formula & space group & system & theory & remark & result \\
\hline
Li$_2$CaSiO$_4$ (lithium calcium silicate) & I$\bar{4}$2m & T/K = 600 & r²SCAN & - & lattice thermal conductivity 3.9 W/mK; isotopically pure κ$_{ph}$ 3.9 W/mK; κ$_L$ at 100 nm grain size 3.5 W/mK; phonon thermal diffusivity D$_{ph}$ 1.1 mm²/s; C$_V$ 3.62 MJ/(m³ K); heat-capacity-weighted mean anharmonic linewidth relative to frequency (%) 4.1 \\
HfZr$_2$Ni$_4$Bi$_2$Sb$_2$ & I$\bar{4}$2m & T/K = 300 & r²SCAN & - & lattice contribution to the thermal conductivity parallel to a 6.8 W/mK; lattice thermal conductivity along [010] 6.8 W/mK; lattice thermal conductivity along the c axis 6.7 W/mK \\
CaBe$_2$N$_2$ & I4/mcm & T/K = 600 & r²SCAN & - & lattice contribution to the thermal conductivity parallel to a 10 W/mK; lattice thermal conductivity along [010] 10 W/mK; lattice thermal conductivity along the c axis 3.6 W/mK \\
FeGeOS & Pca2$_1$ & T/K = 300 & r²SCAN & - & lattice contribution to the thermal conductivity parallel to a 1.5 W/mK; lattice thermal conductivity along [010] 2.3 W/mK; lattice thermal conductivity along the c axis 2.7 W/mK \\
ThAgPO & P4/nmm & T/K = 600 & r²SCAN & These force constants put the top of the spectrum at 499 cm⁻¹, where frozen waves give 563, so the fit is doubtful & lattice contribution to the thermal conductivity parallel to a 3.5 W/mK; lattice thermal conductivity along [010] 3.5 W/mK; lattice thermal conductivity along the c axis 0.99 W/mK \\
MgZn3(CO3)4 & R-3 & at 600 K & r²SCAN & - & lattice contribution to the thermal conductivity parallel to a 2.8 W/mK; lattice thermal conductivity along [010] 2.8 W/mK; lattice thermal conductivity along the c axis 2.7 W/mK \\
KSrBe$_2$(BO$_3$)$_2$F & P6$_3$/m & T/K = 300 & r²SCAN & - & lattice thermal conductivity 2.4 W/mK; isotopically pure κ$_{ph}$ 2.4 W/mK; κ$_L$ at 100 nm grain size 2.3 W/mK; phonon thermal diffusivity D$_{ph}$ 1.1 mm²/s; C$_V$ 2.29 MJ/(m³ K); heat-capacity-weighted mean anharmonic linewidth relative to frequency (%) 3.9 \\
Mn$_5$CrO$_{12}$ & C2/m & T/K = 600 & r²SCAN+U+rVV10 & - & lattice thermal conductivity 24 W/mK; isotopically pure κ$_{ph}$ 24 W/mK; κ$_L$ at 100 nm grain size 18 W/mK; phonon thermal diffusivity D$_{ph}$ 6.6 mm²/s; C$_V$ 3.58 MJ/(m³ K); heat-capacity-weighted mean anharmonic linewidth relative to frequency (%) 1.4 \\
In$_2$GeTe & I$\bar{4}$2d & T/K = 600 & r²SCAN+rVV10 & - & lattice contribution to the thermal conductivity parallel to a 2.3 W/mK; lattice thermal conductivity along [010] 2.3 W/mK; lattice thermal conductivity along the c axis 2.1 W/mK \\
Sr2RhO4 & I41/acd & at 600 K & r²SCAN & - & lattice contribution to the thermal conductivity parallel to a 1.8 W/mK; lattice thermal conductivity along [010] 1.8 W/mK; lattice thermal conductivity along the c axis 1.6 W/mK \\
SnRhCa$_2$O$_6$ & P2$_1$/c & at 600 K & r²SCAN & - & lattice contribution to the thermal conductivity parallel to a 3.6 W/mK; lattice thermal conductivity along [010] 3.8 W/mK; lattice thermal conductivity along the c axis 3.5 W/mK \\
Ge$_2$TeS$_2$ & Cc & T/K = 300 & r²SCAN+rVV10 & - & lattice thermal conductivity 0.70 W/mK; isotopically pure κ$_{ph}$ 0.70 W/mK; κ$_L$ at 100 nm grain size 0.57 W/mK; phonon thermal diffusivity D$_{ph}$ 0.59 mm²/s; C$_V$ 1.18 MJ/(m³ K); heat-capacity-weighted mean anharmonic linewidth relative to frequency (%) 3.0 \\
Hf$_2$N$_2$S & P$\bar{3}$m1 & T/K = 600 & r²SCAN & - & lattice thermal conductivity 6.5 W/mK; isotopically pure κ$_{ph}$ 6.5 W/mK; κ$_L$ at 100 nm grain size 4.7 W/mK; phonon thermal diffusivity D$_{ph}$ 2.4 mm²/s; C$_V$ 2.71 MJ/(m³ K); heat-capacity-weighted mean anharmonic linewidth relative to frequency (%) 2.3 \\
CaAl$_2$SiN$_4$ & Pmn2$_1$ & T/K = 300 & r²SCAN & - & lattice contribution to the thermal conductivity parallel to a 37 W/mK; lattice thermal conductivity along [010] 24 W/mK; lattice thermal conductivity along the c axis 37 W/mK \\
ZnBeSe2 & Pmn21 & at 300 K & r²SCAN & - & lattice thermal conductivity 18 W/mK; isotopically pure κ$_{ph}$ 19 W/mK; κ$_L$ at 100 nm grain size 7.4 W/mK; phonon thermal diffusivity D$_{ph}$ 9.6 mm²/s; C$_V$ 1.84 MJ/(m³ K); heat-capacity-weighted mean anharmonic linewidth relative to frequency (%) 0.66 \\
Al4SiO8 & C2/m & at 300 K & r²SCAN & - & lattice thermal conductivity 28 W/mK; isotopically pure κ$_{ph}$ 28 W/mK; κ$_L$ at 100 nm grain size 17 W/mK; phonon thermal diffusivity D$_{ph}$ 10 mm²/s; C$_V$ 2.70 MJ/(m³ K); heat-capacity-weighted mean anharmonic linewidth relative to frequency (%) 1.0 \\